[GGA-PBEsol] (110) ScZrIrAg surface [F-43m], 9.3 Å film: DOS within ~0.2 eV of EF = 0.834 states/eV per atom
[HISS] (110) Fe2Ir surface [C2/m], 10.5 Å film: DOS within ~0.2 eV of EF = 0.271 states/eV per atom, spin polarization P close to the Fermi level = -1.14 %, largest atomic spin magnetic moment = 3.458 μ_B
[OFR2] TiRu3Al2 [Cmmm]: DOS within ~0.2 eV of EF = 0.692 states/eV per atom
[GGA-PBEsol] (101) NbNi2Zn3 surface [P4/mmm], 10.9 Å film: DOS within ~0.2 eV of EF = 0.683 states/eV per atom
[HSEsol] Ba2Pd6CuP [R-3m]: DOS within ~0.2 eV of EF = 0.150 states/eV per atom
[WC] WPt8 [I4/mmm], (001) surface, 5.8 Å film: DOS within ~0.2 eV of EF = 1.089 states/eV per atom
[r²SCAN+rVV10] (110) Ti4MoCo3 surface [P4/mmm], 4.3 Å film (remark: doubtful): DOS within ~0.2 eV of EF = 0.943 states/eV per atom
[r²SCAN] (100) MnRh2Sb surface [I4/mmm], 8.2 Å film: DOS within ~0.2 eV of EF = 0.493 states/eV per atom, spin polarization P close to the Fermi level = 19.82 %, largest atomic spin magnetic moment = 4.452 μ_B
[LDA] HfWO4, (100) film, about 10 Å thick ({110} on the underlying tetragonal axes), with Se for the outermost O: DOS within ~0.2 eV of EF = 0.477 states/eV per atom
[r²SCAN+D3(BJ)] (110) Ir2O2F3 surface [C2/c], 8.7 Å film: DOS within ~0.2 eV of EF = 0.573 states/eV per atom
[LDA] NiAl2, (100) film, about 8 Å thick ({100} on the underlying tetragonal axes), with Ga for the outermost Al (remark: doubtful): DOS within ~0.2 eV of EF = 0.368 states/eV per atom
[HSE] RuRhPt2Al4 [P4mm]: DOS within ~0.2 eV of EF = 0.198 states/eV per atom
[HSE] Sc2CoSi2 [C2/m]: DOS within ~0.2 eV of EF = 0.502 states/eV per atom
[HSE] (11-20) IrB3 surface [P-6m2], 4.4 Å film: DOS within ~0.2 eV of EF = 0.250 states/eV per atom
[GGA-PBEsol] HfTa4C5 [I4/m]: DOS within ~0.2 eV of EF = 0.287 states/eV per atom, isotropic shear modulus μ (Hill approximation) = 230.7 GPa, VRH Young's modulus = 560.0 GPa, C11 = 699.7 GPa, C12 = 168.3 GPa, C13 = 112.2 GPa [lab value: HfTa4C5 (Fm-3m): Young's modulus 459 GPa (ceramic, hot-pressed, 6.6% porosity)]
[LDA] Mg2PdAu6 [C2/m], (010) surface, 7.9 Å film (remark: doubtful): DOS within ~0.2 eV of EF = 0.356 states/eV per atom